## TiRhAuSn [F-43m]
PET-MAD-S 1.6 (machine-learned potential) results
formation energy from the elements: -0.4 eV atom⁻¹

## KCaPO4 [P2_1/c]
PBEsol results
average distance from the Ca site to its first coordination shell: 2.260 Å

## RbNbP2O8 [C2/m]
SCAN results
calculated band gap: 3.3 eV

## Y2SnTe4 [Cm]
HSE06 results
shortest Y–X distance (X in the first shell): 3.027 Å
d_max from Y to its first coordination shell: 3.163 Å